Q: What does DFT (r2SCAN) give for Ni2Ir (P-3m1)?
A: The mean Bader charge (Ni) is 0.14 e and the mean Bader charge (Ir) is -0.29 e.

Task: estimate the DFT (r2SCAN) result for ErRhSi (Pnma).
Answer: reflectance (450 nm) 43 %, reflectance (550 nm) 47 %, reflectance (633 nm) 42 % and reflectance (650 nm) 42 %

Task: estimate the DFT (r2SCAN) result for Sr2Ir4GeAs3 (P-4m2).
Answer: bulk modulus 141 GPa

Task: estimate the DFT (r2SCAN) result for Ni$_2$MnAl (I4/mmm).
Answer: resistivity times mean free path along worst axis 11.3 ×10⁻¹⁶ Ω m² and spin polarisation of current 63 %

Task: estimate the DFT (r2SCAN) result for CrMnNi$_{14}$ (P4/mmm).
Answer: states at the Fermi level per eV per atom of its element (Cr 3d) 2.20, states at the Fermi level per eV per atom of its element (Mn 3d) 0.30 and states at the Fermi level per eV per atom of its element (Ni 3d) 1.18

Q: What does r²SCAN+rVV10 give for C$_{13}$H$_{19}$ClO$_3$ (P2$_1$)?
A: The electron density of states mass is 14 m_e, the effective density of conduction states at 300 K is 1.3e+21 per cm³, the distance to the next conduction band is 0.00 eV, the hole mass is 13 m_e, the hole density of states mass is 14 m_e and the effective density of valence states at 300 K is 1.3e+21 per cm³.

Q: What does DFT (r2SCAN) give for Pt$_{14}$CuGa (Amm2)?
A: The volume is 15.0 Å³/atom.

Task: estimate the r²SCAN shifted to the HSE06 gap result for SrTi$_4$N$_6$ (Cmcm).
Answer: refractive index at long wavelengths 3.42, electronic permittivity 11.7, refractive index at 589 nm 3.61, birefringence at long wavelengths 0.259, birefringence at 589 nm 0.402 and onset of direct absorption at 1 per μm 1.42 eV

Q: What does DFT (r2SCAN) give for SmFeSb$_3$ (Pbcm)?
A: The formation energy is -0.52 eV/atom.

Q: What does DFT (r2SCAN) give for MgPt4CuGa2 (R-3m)?
A: The states at the Fermi level is 0.42 per eV per atom.

Task: estimate the DFT (r2SCAN) result for MgO (magnesium oxide) (Ibam).
Answer: elastic constant (C44) 126 GPa, elastic constant (C55) 109 GPa and elastic constant (C66) 39.2 GPa

Q: What does r²SCAN shifted to the HSE06 gap give for YAgSeS (R-3m)?
A: The refractive index at 589 nm (across c) is 2.91 and the refractive index at 589 nm (along c) is 2.95.